When a (110)-cut slab of B1-AlN (Fm-3m) with 10 cationic layers and vacuum on both sides (2×2 in-plane cell, uptake of 2 H2O per face per 46 Å²) is calculated with PBEsol on r2SCAN+rVV10 geometries (remark: not checked against measurements), the energy with respect to bulk wurtzite (P63mc) and gas-phase H2O at 0 K is 264.8 meV per cation and the energy difference between the parent bulk and wurtzite (P63mc), parent minus wurtzite is 207.2 meV per cation.